crystal  system  method  remark  isotropic ⁶³Cu hyperfine coupling a [MHz]  axial ⁶³Cu hyperfine coupling b (A∥ = a + 2b) [MHz]
α-quartz O2Si  complex of a tin dopant on a silicon site and the copper interstitial, charge 0, spin 1/2, about C1 symmetry, nucleus: Cu with 3 O at 1.97 to 2.05 Å, part of the defect, 3.0 Å from the atom with the most spin  HSE06  transition-metal guests' couplings missed their lab check; this charge is never the stable one  -20.8  -4.29